crystal	symmetry	system	functional	cell volume per atom [Å³ per atom]
U2TaC2	C2/m	no spin	r2SCAN	14.2